Simulation summary

SrInB2O6 (space group R-3), point defect Pb_In, 1 out of 4
functional: PBEsol
energy of substitution: 0.45 eV

CoPt2Cu, (110) film, about 8 Å thick, with Ir for the outermost Co
functional: LDA
magnetization M: 0.48 μB/atom

TaSi6C7 (space group R3m)
functional: PBEsol+SOC
remark: doubtful: it includes the strain energy of another functional's geometry
enthalpy of formation: -0.15 eV atom⁻¹

HfSe2 (space group R-3m)
functional: r2SCAN+D3(BJ)
a: 3.747 Å
crystallographic density Dx: 7.245 g/cm³
average nearest-neighbour interatomic distance: 2.663 Å
mean interatomic distance between hafnium and its 6 nearest neighbouring atoms: 2.663 Å
observed: HfSe2 (P-3m1): density 7.46 g/cm³